Calculated properties

1. wurtzite AlN, lithium–vacancy defect pair ($\mathrm{Li_{Al}}$–$\mathrm{V_{N}}$), charge 0, spin 1/2, about Cs symmetry, nucleus: N with 4 Al at 1.85 to 1.91 Å, 1.85 Å from the atom with the most spin, mean of 2 alike, the lower in isotropic coupling's size of 2 such: DD-PBE0 on HSE06 geometries isotropic part of the nitrogen-14 hyperfine tensor 5.48 MHz, ¹⁴N anisotropic hyperfine constant b (A∥ = a + 2b) 1.49 MHz, quadrupolar coupling constant C$_{Q}$ for nitrogen-14 0.47 MHz, Voronoi atomic spin population ρ 0.028 electrons